An Al atom (in C2H6Al; bonded to H and C, and to 2 O of the surface) of the adsorbed product of the step O-AlEt2* → O-AlHEt* + CH2=CH2 (earlier: AlEt3 monomer binds at O-H and loses Et as C2H6) on α-cristobalite SiO2(101) with 4.9 single silanols per nm² (coverage 0.61 per nm²) was studied in r2SCAN on r2SCAN+rVV10 geometries (remark: the product may have lower forms), where its Bader effective charge of aluminum in the ground state equals 2.35 e, its Bader charge of Al with the core hole (hole charge included) equals 2.52 e and its core-hole-induced increase in the adsorbate's Bader electron count (overestimates CT) equals 0.26.

An Al atom (bonded to 2 C and Cl, and to N of the surface) of intact adsorbed AlMe2Cl on bare GaN(10-10) (coverage 1.01 per nm²) was studied in r2SCAN on r2SCAN+rVV10 geometries (remark: at best metastable, as a reacted form is lower), where its Bader effective charge of aluminum in the ground state equals 2.31 e, its Bader charge of Al with the core hole (hole charge included) equals 2.39 e and its core-hole-induced increase in the adsorbate's Bader electron count (overestimates CT) equals 0.25.

A surface Al atom (bonded to 6 Ru and 4 Al, and to 2 C of the adsorbate; 0.2 Å below the adsorbate-free surface's top heavy atom) beside intact adsorbed (benzene)(1,3-cyclohexadiene)ruthenium on pristine RuAl(110) (coverage 1.00 per nm²) was studied in r2SCAN on r2SCAN+rVV10 geometries (remark: partly dissociated, with a bond stretched by over 18%; at best metastable, as a reacted form is lower), where its Bader effective charge of aluminum in the ground state equals 2.05 e and its Bader charge of Al with the core hole (hole charge included) equals 0.76 e.

A sulfur substitutional on oxygen neighboring an aluminum substitutional on hafnium (S_O–Al_Hf) in monoclinic HfO2 (charge -1, on the O site with 4 Hf at 2.14 to 2.25 Å, atom: Al with 4 O at 1.80 to 1.99 Å and 1 S at 2.24 Å, part of the defect) was studied in r²SCAN, where its ground-state partial charge on aluminum from Bader analysis equals 2.48 e.

Within r2SCAN on r2SCAN+rVV10 geometries, a surface Al atom (bonded to 3 N, and to C of the adsorbate; level with the adsorbate-free surface's top heavy atom; one of 2 alike) beside adsorbed RuCp2 (with a ligand detached from its metal) on pristine AlN(10-10) (coverage 1.08 per nm²) (remark: partly dissociated, with a bond stretched by over 18%) is found to have a Bader effective charge of aluminum in the ground state of 2.37 e and a Bader charge of Al with the core hole (hole charge included) of 2.49 e.

Within r2SCAN on r2SCAN+rVV10 geometries, a surface Al atom (bonded to 3 O, and to N of the adsorbate; 0.4 Å above the adsorbate-free surface's top heavy atom) beside intact adsorbed SiH2(NMe2)2 on pristine (0001) facet of α-phase Al2O3 (coverage 0.73 per nm²) (remark: partly dissociated, with a bond stretched by over 18%; a bond of the surface opens) is found to have a Bader effective charge of aluminum in the ground state of 2.46 e and a Bader charge of Al with the core hole (hole charge included) of 2.92 e.